Computed values

Calculations on an In atom (neighbours O at 2.13, 2.14, 2.19, 2.27, 2.30 and 2.34 Å; nearest metal Zn at 3.09 Å; 4.17 Å from the defect) at interstitial H (charge 0; as H on metal; nearest metals Zn at 1.6 Å, In at 2.0 Å, Zn at 2.5 Å, Zn at 2.7 Å and Ga at 3.0 Å) in InGaZnO4 with an amorphous structure with r2SCAN (remark: a learned potential made the glass; the structure isn't a minimum in HSE06; this method's Ga and In couplings were 30 to 70% too small in two measured radicals; the isotropic part lacks core polarization; this form is never the stable one in HSE06) yield an a_iso(¹¹⁵In) of -20.6 MHz, a ¹¹⁵In A-tensor principal value (smallest by absolute value) of -19.4 MHz, a principal hyperfine parameter Aii of ¹¹⁵In (second largest in magnitude) of -20.8 MHz and an A_max(¹¹⁵In) (hyperfine principal value of largest magnitude) of -21.7 MHz.